{"formula": "InGaZnO4 in a low-density amorphous state at 5.24 g/cm³", "case": "In atom (bonded to 6 O; to 5 O without the defect; 2.72 Å from the defect) at interstitial H (charge -1; as a hydroxyl; nearest metals Zn at 2.4 Å, Ga at 2.6 Å, In at 2.6 Å, In at 2.7 Å and Ga at 2.9 Å)", "xc": "LAK on r2SCAN geometries", "remark": "such values missed their lab check, which had only other elements; a learned potential made the glass; metals trap two of the electrons, and in HSE06 such forms are almost never as stable as charge +1", "quadrupole coupling C_Q of ¹¹⁵In [MHz]": 175}